Task: estimate the r2SCAN result for P42/nmc tetragonal Hf0.5Zr0.5O2 containing 3.12% indium and 3.12% tantalum on the metal sites (fully relaxed, single Hf15Zr15InTaO64 SQS) (remark: the same calculation in r2SCAN+rVV10 missed its lab check).
Answer: total energy difference with respect to the polar Pca2_1 polymorph 55.0 meV per formula unit

Q: What does r2SCAN give for antipolar Pbca Hf0.5Zr0.5O2 co-doped with 6.25% Ga on the cation sublattice and 3.12% F on the anion sublattice (fully relaxed, single Hf15Zr15Ga2O62F2 SQS) (remark: not checked against measurements)?
A: The total energy difference with respect to the polar Pca2_1 polymorph is 3.0 meV per formula unit.

Task: estimate the r2SCAN+rVV10 result for tetragonal P42/nmc HfO2 with Si substituting 6.25% of the cations (fully relaxed, single Hf30Si2O64 SQS) (remark: this method missed its lab check; the tetragonal cell is distorted, and is tetragonal only on average).
Answer: total energy difference with respect to the polar Pca2_1 polymorph -13.3 meV per formula unit

Task: estimate the PBEsol result for Mn-doped monoclinic HfO2 (P21/c) with Mn on 3.12% of cation sites and charge-compensating vacancies on 1.56% of O sites (fully relaxed, single Hf31MnO63 SQS) (remark: not checked against measurements).
Answer: total energy difference with respect to the polar Pca2_1 polymorph -59.5 meV per formula unit

Q: What does r2SCAN+rVV10 give for tetragonal (P42/nmc) ZrO2 with Sc on 3.12% of the cation sites and Ta on 3.12% of the cation sites (stress-free, one quasi-random Zr30ScTaO64 cell) (remark: this method missed its lab check)?
A: The total energy difference with respect to the polar Pca2_1 polymorph is 29.5 meV per formula unit.

Q: What does HSE06 on r2SCAN+rVV10 geometries give for cation-anion co-doped m-ZrO2 (P21/c), Gd on 6.25% of cation sites, F on 3.12% of anion sites (fully relaxed, single Zr30Gd2O62F2 SQS) (remark: not checked against measurements)?
A: The total energy difference with respect to the polar Pca2_1 polymorph is -50.7 meV per formula unit.

Task: estimate the LDA result for Sc-doped antipolar orthorhombic Pbca HfO2 with 6.25% Sc on the cation sites and 1.56% charge-compensating O vacancies on the O sites (fully relaxed, single Hf30Sc2O63 SQS) (remark: not checked against measurements).
Answer: total energy difference with respect to the polar Pca2_1 polymorph -14.8 meV per formula unit

Q: What does LDA give for cation-anion co-doped m-HfO2 (P21/c), Al on 3.12% of cation sites, F on 1.56% of anion sites (fully relaxed, single Hf31AlO63F SQS) (remark: not checked against measurements)?
A: The total energy difference with respect to the polar Pca2_1 polymorph is -49.5 meV per formula unit.

Task: estimate the LDA result for m-HfO2 (P21/c) with Zr on 75% of cation sites, dopants filling adjacent cation planes in turn normal to the polar-phase b axis (Zr24Hf8O64 supercell, cell shape and volume relaxed to zero stress) (remark: not checked against measurements).
Answer: total energy difference with respect to the polar Pca2_1 polymorph -41.6 meV per formula unit

Q: What does r2SCAN give for antipolar orthorhombic (Pbca) HfO2 with La on 6.25% of the cation sites and W on 3.12% of the cation sites (stress-free, one quasi-random Hf29La2WO64 cell) (remark: not checked against measurements)?
A: The total energy difference with respect to the polar Pca2_1 polymorph is -15.0 meV per formula unit.

Task: estimate the r2SCAN result for antipolar Pbca Hf0.5Zr0.5O2 co-doped with 6.25% Gd on the cation sublattice and 3.12% F on the anion sublattice (fully relaxed, single Hf15Zr15Gd2O62F2 SQS) (remark: not checked against measurements).
Answer: total energy difference with respect to the polar Pca2_1 polymorph -10.0 meV per formula unit

Q: What does r2SCAN give for monoclinic (P21/c) Hf0.5Zr0.5O2 with Y on 6.25% of the cation sites, Gd on 6.25% of the cation sites and compensating vacancies on 3.12% of the O sites (stress-free, one quasi-random Hf14Zr14Y2Gd2O62 cell) (remark: not checked against measurements)?
A: The total energy difference with respect to the polar Pca2_1 polymorph is -28.9 meV per formula unit.

Q: What does PBEsol give for tetragonal (P42/nmc) Hf0.5Zr0.5O2 with Gd on 6.25% of the cation sites, Si on 3.12% of the cation sites and compensating vacancies on 1.56% of the O sites (stress-free, one quasi-random Zr15Hf14Gd2SiO63 cell) (remark: the same calculation in r2SCAN+rVV10 missed its lab check)?
A: The total energy difference with respect to the polar Pca2_1 polymorph is -17.6 meV per formula unit.

Task: estimate the PBEsol result for tetragonal (P42/nmc) ZrO2 doped with Sn on 3.12% of the cation sites, plus uncompensated vacancies on 1.56% of the O sites (fully relaxed, single Zr31SnO63 SQS) (remark: the same calculation in r2SCAN+rVV10 missed its lab check).
Answer: total energy difference with respect to the polar Pca2_1 polymorph 18.3 meV per formula unit

Q: What does HSE06 on r2SCAN+rVV10 geometries give for Zn-doped monoclinic Hf0.5Zr0.5O2 (P21/c) with Zn on 6.25% of cation sites and charge-compensating vacancies on 3.12% of O sites (fully relaxed, single Hf15Zr15Zn2O62 SQS) (remark: not checked against measurements)?
A: The total energy difference with respect to the polar Pca2_1 polymorph is -62.6 meV per formula unit.

Q: What does HSE06 on r2SCAN+rVV10 geometries give for antipolar Pbca HfO2 co-doped with 3.12% V on the cation sublattice and 1.56% N on the anion sublattice (fully relaxed, single Hf31VO63N SQS) (remark: not checked against measurements)?
A: The total energy difference with respect to the polar Pca2_1 polymorph is -7.1 meV per formula unit.